Computed values

Formula, Method, Remark, Result
dissociation of adsorbed N2 into 2 adsorbed N atoms on Ru(0001), harmonic transition-state theory on RPBE//rev-vdW-DF2, -, "log10 of the forward rate constant in s⁻¹ (200 °C) -6.5; log10 of the forward rate constant in s⁻¹ (300 °C) -3.2; log10 of the forward rate constant in s⁻¹ (400 °C) -0.9; log10 of the backward rate constant in s⁻¹ (300 °C, per site at unit coverages) -12.4; log10 of the reaction probability per collision from the gas (300 °C) -16.3"
reaction MoCp(CO)2(NO)* + O* → MoCp(CO)(NO)* + CO2* on Mo(110), harmonic transition-state theory on r²SCAN+rVV10//rev-vdW-DF2, "the same calculation in rev-vdW-DF2 missed its lab check on barriers; only an estimate, as no saddle converged", "log10 of the forward rate constant in s⁻¹ (200 °C, per site at unit coverages) -11.2; log10 of the forward rate constant in s⁻¹ (300 °C, per site at unit coverages) -6.9; log10 of the forward rate constant in s⁻¹ (400 °C, per site at unit coverages) -3.8; log10 of the backward rate constant in s⁻¹ (300 °C, per site at unit coverages) 5.5"
the reaction Ti(NH)F3* → TiNF3* + H* on N/Ti-terminated TiN(100), harmonic transition-state theory on rev-vdW-DF2, this method missed its lab check on barriers, "log10 of the forward rate constant in s⁻¹ (200 °C) -1.8; log10 of the forward rate constant in s⁻¹ (300 °C) 0.7; log10 of the forward rate constant in s⁻¹ (400 °C) 2.5; log10 of the backward rate constant in s⁻¹ (300 °C, per site at unit coverages) 8.4"
"SiHBr3_ad → SiHBr2_ad + Br_ad on TiSi2(021) (C49 phase, Si termination, axes b > c > a)", harmonic transition-state theory on RPBE//rev-vdW-DF2, "the saddle is mainly another motion than the bond's breaking; further bonds break past the saddle; the reactant is unbound in this method, so this means little", log10 of the forward rate constant in s⁻¹ (200 °C) 7.4; log10 of the forward rate constant in s⁻¹ (300 °C) 8.3; log10 of the forward rate constant in s⁻¹ (400 °C) 8.9